Calculated properties

## Mg3V2O5 [C2/m, monoclinic], bands: r2scan
DFT (r2SCAN) results
frontier d-band width W: 2.72 eV
magnitude of the largest tight-binding hopping matrix element of the frontier d bands: 0.524 eV
spread of the on-site energies of the frontier d orbitals: 0.03 eV

## Ca4VO5 [R-3m, rhombohedral], bands: r2scan
DFT (r2SCAN) results
frontier d-band width W: 1.47 eV
magnitude of the largest tight-binding hopping matrix element of the frontier d bands: 0.254 eV
spread of the on-site energies of the frontier d orbitals: 0.06 eV

## CoIBr [I212121], bands: r2scan
DFT (r2SCAN) results
frontier d-band width W: 1.91 eV
magnitude of the largest tight-binding hopping matrix element of the frontier d bands: 0.328 eV
spread of the on-site energies of the frontier d orbitals: 0.85 eV

## silver(II) fluoride (AgF2) [Pna2_1, orthorhombic], bands: r2scan
DFT (r2SCAN) results
frontier d-band width W: 1.55 eV
magnitude of the largest tight-binding hopping matrix element of the frontier d bands: 0.219 eV
spread of the on-site energies of the frontier d orbitals: 0.00 eV

## cobalt trifluoride (CoF3) [Cmmm, orthorhombic], bands: r2scan
DFT (r2SCAN) results
frontier d-band width W: 4.95 eV
magnitude of the largest tight-binding hopping matrix element of the frontier d bands: 0.501 eV
spread of the on-site energies of the frontier d orbitals: 2.33 eV

## ErRuO4 [P2_1/c, monoclinic], bands: r2scan
DFT (r2SCAN) results
frontier d-band width W: 1.95 eV
magnitude of the largest tight-binding hopping matrix element of the frontier d bands: 0.364 eV
dimensionality of the strong-hopping network: 2
spread of the on-site energies of the frontier d orbitals: 0.22 eV

## Li2RuNbO6 [Pc], bands: r2scan
DFT (r2SCAN) results
frontier d-band width W: 2.29 eV
magnitude of the largest tight-binding hopping matrix element of the frontier d bands: 0.336 eV
dimensionality of the strong-hopping network: 2
spread of the on-site energies of the frontier d orbitals: 0.24 eV

## Sr2AlRuO6 [Fm-3m, cubic], bands: r2scan
DFT (r2SCAN) results
frontier d-band width W: 1.35 eV
magnitude of the largest tight-binding hopping matrix element of the frontier d bands: 0.152 eV
dimensionality of the strong-hopping network: 3
spread of the on-site energies of the frontier d orbitals: 0.00 eV

## Sr(VO)2(PO4)2 [Fdd2, orthorhombic], bands: r2scan
DFT (r2SCAN) results
frontier d-band width W: 0.35 eV
magnitude of the largest tight-binding hopping matrix element of the frontier d bands: 0.037 eV
spread of the on-site energies of the frontier d orbitals: 0.00 eV